1. PdIr$_2$Si$_2$ [P-3m1]: TM mean atomic volume 14 Å³ per atom
2. RbMg4Sb3 [P4/mmm], -0.5% uniaxial strain along [001]: r²SCAN+D4 m$_e$* 0.37 m_e
3. InScN$_2$ [P-3m1], on the lattice of GaScN2: rev-vdW-DF2 m$_e$* 0.24 m_e
4. CaHgPH [R-3m]: MACE-MPA-0+D3(BJ) (machine-learned potential) bulk modulus 52 GPa
5. CoPd$_4$Sn$_5$ [P4/mmm]: DFT-r2SCAN (remark: doubtful: it includes the strain energy of another functional's geometry) enthalpy of formation -0.1 eV atom⁻¹
6. SrMg$_5$ [P6/mmm]: SevenNet-l3i5 (machine-learned potential) (remark: without LO-TO splitting) maximum zone-center phonon frequency (no LO-TO splitting) 235 cm⁻¹
7. AgCu [P4/mmm], -2.25% uniaxial strain along [110]: r²SCAN+D3(BJ) electronic DOS in a window of about ±0.2 eV centered on the Fermi energy 0.275 states/eV per atom, average v$_F$ 10.51 10⁵ m/s
8. Kr [P6$_3$/mmc]: HSE06+D3 mean atomic volume 56 Å³ per atom